Computed values

| Crystal | System | Theory | Remark | Result |
|---|---|---|---|---|
| Si dangling bond (Ge, O, Si back bonds) near the interface in HfO2/SiO2/Si0.75Ge0.25(001) strained to match Si | 0.6 Å into the Si0.75Ge0.25 from interface 1, the upper (001) face of Si0.75Ge0.25 against SiO2, total charge 0, reaction: Si-H → H in one of that atom's back bonds | r2SCAN | one path at one site in one model; the end is hardly a minimum; the same calculation in HSE06 missed its lab check | reverse barrier 0.02 eV; reaction energy (final less initial state) 2.12 eV |
| beta-Si3N4 (0001) surface, 6.0 NH2/nm² + 6.0 NH/nm² | reaction N-H* + Si2Cl6 → N-Si(SiCl3)Cl2* + HCl (first ligand exchange; SiCl3 = trichlorosilyl), 1.50 nm² cell | HSE06-D3(BJ)//r2SCAN+rVV10 | r2SCAN+rVV10 missed its lab check on barriers; other bonds change too | reverse barrier (from the adsorbed products) 1.18 eV; overall barrier (largest rise from any state to a later one, desorption included) 0.96 eV |
| otherwise uncovered (2×1) Si(001) with SB steps in the rebonded configuration | reaction CH3* + H* → CH4(g) (recombinative desorption) at two neighbouring rebonded atoms at a step's foot (Si-CH3 and Si-H), 4.73 nm² cell | r2SCAN+rVV10 | this method missed its lab check on barriers; its electronic state is in doubt; other bonds change too; the steps were kept buckled, though a level form with spins is lower in some methods | reverse barrier (from the adsorbed products) 0.97 eV |
| normal O site near the interface of an amorphous HfO2 film on amorphous InGa3Zn2O8 | 6.3 Å into the amorphous InGa3Zn2O8 from interface 2, total charge +1, reaction: O-H → H on another O, sought towards the channel's middle | r2SCAN | one path at one site in one model; the products have a lower arrangement; not checked against measurements | reverse barrier 0.73 eV |
| OH-covered amorphous InGaZnO4 (6.9 nm⁻²) | etch step *In + *OH + HF(g) + H2O(g) → *In-F + H2O(g) + H2O(g) (HF turning OH into H2O, with H2O as the proton's relay, with its F going to In), 1.16 nm² cell | r2SCAN+rVV10 | not checked against measurements; a barrierless path may exist; a higher saddle may lie on the way; one patch of a glass that a learned potential made; the saddle covers only a later part of the step; the saddle covers only part of the step; the surface is metastable, as it has a lower form | reverse barrier (from the adsorbed products) 0.18 eV |
| α-cristobalite SiO2(101) with 4.9 single silanols per nm² | reaction O-SiH2(NHtBu)* + NH3 → O-SiH2(NH2)* + tBuNH2 (co-reactant's ligand exchange; following O-H* + SiH2(NHtBu)2 → O-SiH2(NHtBu)* + tBuNH2; the grafted Si is bonded to one O of the surface), 1.63 nm² cell | r2SCAN+rVV10 | this method missed its lab check on barriers; a higher saddle may lie on the way; a lower path may exist; the by-product is still bonded | reverse barrier (from the adsorbed products) 0.19 eV |
| N dangling bond bonded to two Si and one Ga, close to the interface of Si3N4 on polar Al0.25Ga0.75N faces | 1.1 Å into the amorphous Si3N4 from interface 1, the metal face, (0001), of Al0.25Ga0.75N against Si3N4, total charge 0, reaction: N-H + H′2 → N-H′ + HH′ | r2SCAN | one path at one site in one model; an end point may not be fully relaxed; more than one step, with one saddle converged; not checked against measurements | reverse barrier 1.83 eV |
| otherwise hydrogen-terminated Ge(110) surface | reaction SiH3* + H* → SiH2* + H2(g) (elimination from an adsorbed fragment; the group's H leaves with the other site's H) at two bonded surface atoms (Ge-SiH3 and Ge-H), 1.36 nm² cell | rev-vdW-DF2//r2SCAN+rVV10 | not checked against measurements; other bonds change too | reverse barrier (from the adsorbed products) 0.77 eV |
| C dangling bond on a top-layer C_Si antisite back-bonded to three C atoms near the polar-face SiO2/4H-SiC interface (model 4) | 0.9 Å into the 4H-SiC from interface 1, the Si face, (0001), of 4H-SiC against SiO2, total charge 0, reaction: C-H → bare C + H on a nearby anion | HISS | one path at one site in one model; the products have a lower arrangement; the same calculation in HSE06 missed its lab check | reverse barrier 0.12 eV; reaction energy (final less initial state) 4.22 eV |
| N DB (backed by 2 Ga + 1 Al) near the Al2O3/Al0.25Ga0.75N(0001) interface | 1.1 Å into the Al0.25Ga0.75N from interface 2, the N face, (000-1), of Al0.25Ga0.75N against Al2O3, total charge 0, reaction: N• + H2 → N-H + H | RPBE | one path at one site in one model; a doubtful saddle; no saddle lies above both ends; not checked against measurements | reverse barrier 0.61 eV |
| tetragonal SrTiO3(001) exposing a bare SrO surface plane | etch step SF4(g) → F (on 2 Sr) + F (on 3 Sr and 1 Ti) + SF2 (on 2 O and 2 Sr) (SF4 breaking its S-F bond), 1.21 nm² cell | rev-vdW-DF2//r2SCAN+rVV10 | not checked against measurements; the path starts from an adduct; the saddle covers only a later part of the step; the saddle covers only part of the step | reverse barrier 1.93 eV |
| N(Si)2 dangling-bond defect near the Si(001)/Si3N4 interface | 4.3 Å into the amorphous Si3N4 from interface 2, total charge 0, reaction: N• + H2 → N-H + H | HISS | one path at one site in one model; not checked against measurements | reverse barrier 0.79 eV |
| an O vacancy near the interface of amorphous Al2O3 on bixbyite In2O3(001) | 1.2 Å into the amorphous Al2O3 from interface 1, total charge 0, reaction: the O vacancy + H2 → 2 H on its cations | r2SCAN+rVV10 | one path at one site in one model; an end point may not be fully relaxed; a lower spin state wasn't relaxed; not checked against measurements | reverse barrier 1.01 eV |
| O vacancy near the interface of amorphous HfO2 on single-layer WSe2 | 2.0 Å into the amorphous HfO2 from interface 1, total charge +2, reaction: H in the O vacancy + H on a nearby anion → the vacancy + H2 | r2SCAN+rVV10 | one path at one site in one model; not checked against measurements | reverse barrier 0.24 eV |
| bare Si0.5Ge0.5(100), with buckled dimers (p(2×2)) | etch step (*Ge)2(*SiBr)GeBr → (*Ge)2GeBr2 + *Si (Br moving from its neighbour; once the site has reacted with 1 Br2), 1.22 nm² cell | RPBE//r2SCAN+rVV10 | r2SCAN+rVV10 missed its lab check on barriers; a higher saddle may lie on the way; one random arrangement of the alloy; other bonds change too; the product isn't quite the equation's; the saddle covers only a later part of the step; the saddle covers only part of the step | reverse barrier 0.19 eV |
| α-AlF3(01-12) at its fivefold site | ligand transfer F* + Sn(acac)2 → acac* + SnF(acac), which hands acac to a top Al atom (originally bonded to 5 F), 1.92 nm² cell | RPBE//r2SCAN+rVV10 | r2SCAN+rVV10 missed its lab check on barriers; a higher saddle may lie on the way; a lower path may exist; the saddle covers only a later part of the step; the saddle covers only part of the step; the saddle may be that of another motion | reverse barrier (from the adsorbed products) 0.57 eV |
| O vacancy near the interface of amorphous HfO2 on single-layer MoS2 | 1.1 Å into the amorphous HfO2 from interface 1, total charge +2, reaction: H in the O vacancy + H on a nearby anion → the vacancy + H2 | r2SCAN+rVV10 | one path at one site in one model; may include a change elsewhere in the stack; not checked against measurements | reverse barrier 1.12 eV |
| near-interface oxygen vacancy in a-SiO2/a-InGaZnO4 | 2.2 Å into the amorphous InGaZnO4 from interface 1, total charge +1, reaction: H in the O vacancy → the vacancy + H on a nearby anion | r2SCAN | one path at one site in one model; may include a change elsewhere in the stack; the products have a lower arrangement; not checked against measurements | reverse barrier 1.34 eV; reaction energy (final less initial state) 0.14 eV |
| fluorinated α-Al2O3(0001), with 15.3 bridging F per nm² | etch step *AlF3 + HCl(g) → *AlF3-Cl + H (on 1 O) (HCl splitting its H-Cl bond), 1.37 nm² cell | ωB97M-V//r2SCAN+rVV10 | not checked against measurements; a lower path may exist; a surface atom is also pulled from its site; the reacting atom has left the lattice | reverse barrier 3.97 eV |
| normal O site near the interface of an amorphous Al2O3 film on amorphous InGa3Zn2O8 | 4.0 Å into the amorphous InGa3Zn2O8 from interface 1, total charge +1, reaction: O-H → H on another O, sought towards the channel's middle | r2SCAN | one path at one site in one model; the products have a lower arrangement; not checked against measurements | reverse barrier 0.42 eV; reaction energy (final less initial state) -0.38 eV |
| bare m-HfO2(-111) surface | etch step PF3(g) → F (on 1 Hf) + PF2 (on 2 Hf and 1 O) (PF3 breaking its P-F bond), 1.31 nm² cell | HSE06-D3(BJ)//r2SCAN+rVV10 | not checked against measurements; the path starts from an adduct; the saddle covers only a later part of the step; the saddle covers only part of the step | reverse barrier 0.08 eV |
| near-interface oxygen vacancy in a-HfO2/a-In2O3 | 6.5 Å into the amorphous In2O3 from interface 1, total charge 0, reaction: the O vacancy + H2 → 2 H on its cations | RPBE | one path at one site in one model; more than one step, with one saddle converged; not checked against measurements | reverse barrier 0.58 eV |
| an O vacancy near the interface of amorphous HfO2 on amorphous InGaZnO4 | 6.7 Å into the amorphous InGaZnO4 from interface 2, total charge 0, reaction: the O vacancy + H2 → 2 H on its cations | HISS | one path at one site in one model; may include a change elsewhere in the stack; the products have a lower arrangement; not checked against measurements | reverse barrier 1.13 eV |
| Ge dangling bond back-bonded to three Si atoms near the SiO2/relaxed Si0.75Ge0.25(001) interface | 0.5 Å into the Si0.75Ge0.25 from interface 2, total charge +1, reaction: Ge-H + H in a bond of the channel → bare Ge + H2 | HSE06 | one path at one site in one model; this method missed its lab check | reverse barrier 0.78 eV |